Computed values

Formula; System; Theory; Remark; ¹¹⁵In C_Q [MHz]; Asymmetry η_Q of the quadrupole coupling tensor
reduced-density amorphous InGaZnO4 (ρ = 5.53 g cm⁻³); "In atom (with a share of the trapped electrons; neighbours O at 2.09, 2.23, 2.38 and 2.40 Å; nearest metal Zn at 2.65 Å; 1.89 Å from the defect) at an O vacancy (charge 0; the missing O was bonded to 1 In, 1 Ga and 2 Zn; nearest metals In at 1.9 Å, Zn at 2.0 Å, Zn at 2.2 Å, Ga at 2.3 Å and Zn at 3.6 Å)"; HSE06 on r2SCAN geometries; "such values missed their lab check, which had only other elements; a learned potential made the glass"; -374; 0.49